Computed values

With PBEsol, we obtain for a Sn dopant on an In site in In1 O3 Sc1 [#194] (1-in-6 replacement) a lattice constant a of 3.430 Å, a cell parameter along the c axis of 12.56 Å, a mean distance between the dopant and its 6 nearest neighbours of 2.177 Å and a change in average atomic volume of 0.967 %.

Calculations on L10 PdPt [P4/mmm] with SevenNet-0 (machine-learned potential) yield a V/N of 15.6 A^3/atom.

Calculations on CaC2-II (010) (d_slab = 8.2 Å) with r2SCAN yield a ⟨dNN⟩ of 1.670 Å, a vertical distance between the film's topmost and bottommost nuclei of 7.032 Å and a shortest interatomic distance of 1.252 Å.

With PBE, we obtain for Hf1 O4 Sn1 [#109] (remark: doubtful: it includes the strain energy of another functional's geometry) a heat of formation of -2.48 eV/atom.

Calculations on the (100) surface of WMoSi4 [C2/m] (15.6 Å film) with PBE (remark: doubtful: it includes the strain energy of another functional's geometry) yield a surface energy σ of 2.43 J m-2.

With SCAN, we obtain for the (110) surface of HfTiO4 [I41md] (4.7 Å film) an ionization potential of 8.22 eV.

Calculations on a neutral vacancy on the Hf sublattice in Hf1 O4 Zr1 [#115] (24 atoms per supercell, pure elements as reference) with PW91 yield an E_f of 16.10 eV.

With PBEsol, we obtain for χ-WCo3 (0001) (d_slab = 8.1 Å) a workfunction of 5.26 eV.